Compound & Symmetry & Case & Functional & CBM depth below vacuum [eV] \\
\hline
MgAg2SiTe4 (100) surface & #121 & 12.6 Å thin film & TASK & 4.39 \\
scrutinyite (PbO2) & - & (010) surface plane, 8.9 Å thin film & r²SCAN & 7.03 \\